Simulation summary

Crystal & Space group & Case & Functional & Result & experimental value \\
\hline
CsRbAg$_{2}$Cd$_{2}$Se$_{4}$ & No. 115 & 1/1 SL & r2SCAN meta-GGA & average electron effective mass 0.19 m0 & - \\
purple plague (AuAl$_{2}$) & - & - & HSEsol & calculated VBM–CBM gap 0.0 eV & band gap 0 eV (a metal, no gap) \\
MgAu$_{2}$Ga & No. 194 & - & r2SCAN meta-GGA & electronic density of states near the Fermi level (within about 0.4 eV) 0.212 states/eV per atom & - \\
Cu$_{3}$Ni$_{3}$Sn$_{2}$ & No. 164 & 2/2 SL & r2SCAN meta-GGA & R(589 nm) 55.56 %; n(589 nm) 2.251; optical extinction coefficient at a wavelength of 589 nm 3.113; n(193 nm) 1.506; optical extinction coefficient at a wavelength of 193 nm 2.124 & - \\
Ca2Eu2As2O & I4/mmm & 1 + 1 superlattice & PBEsol+SOC & net spin moment 2.0 Bohr magnetons per atom & - \\
A15 Nb3Si & Pm-3n & - & MVS & calculated VBM–CBM gap 0.0 eV & band gap 0 eV (A15, a metal, no gap) \\
IrCd$_{2}$Sn$_{2}$ & No. 125 & 2/2 SL & GGA-PBEsol & electronic density of states near the Fermi level (within about 0.4 eV) 0.512 states/eV per atom & - \\
Ag$_{2}$ScAlO$_{4}$ & No. 13 & 2/2 SL & GGA-PBEsol & average electron effective mass 0.53 m0 & - \\
Zr$_{2}$Mn$_{2}$Co$_{2}$SnPb & No. 31 & 2/2 SL & PET-OMat-S (machine-learned potential) & compression modulus 142 GPa & - \\
BiInP2 & R3m & - & PET-OMAD-S (machine-learned potential) & heat of formation 0.1 eV per atom & - \\
Ba$_{2}$SbSnP & No. 11 & - & optPBE-vdW & cell volume per atom 39 A^3/atom & - \\
Ti$_{2}$W$_{2}$Co$_{2}$CuAg & No. 6 & 1/1 SL & BEEF-vdW & calculated VBM–CBM gap 0.0 eV & - \\
CrHfC$_{2}$ & No. 141 & - & GAM & net spin moment 0.5 Bohr magnetons per atom & - \\
CaMg$_{2}$S$_{3}$ & No. 164 & - & SCAN & calculated VBM–CBM gap 3.3 eV & - \\
ZrNbC & P-3m1 & 2 + 2 superlattice & PET-OMat-S (machine-learned potential) & heat of formation -0.6 eV per atom & - \\
WRh$_{2}$Cu & No. 139 & - & PET-OMat-S (machine-learned potential) & elastic modulus C$_{44}$ 136.3 GPa; isotropic Poisson ratio (VRH) 0.312; polycrystalline longitudinal elastic wave velocity v$_{l}$ 5.390 km s⁻¹; transverse wave speed c$_{T}$ in a polycrystalline solid 2.819 km s⁻¹; Debye temperature from elastic constants 390.2 K & - \\